Calculated properties

fluorite-type NiSi2, (110) surface plane, slab: large
functional: BEEF-vdW, on RPBE's structures
ΔE_ads of S* (DFT, BEEF-vdW): -1.42 eV

ThCr2Si2-type BaNi2As2, (001) surface plane, slab: large
functional: BEEF-vdW, on RPBE's structures
ΔE_ads of S* (DFT, BEEF-vdW): -1.54 eV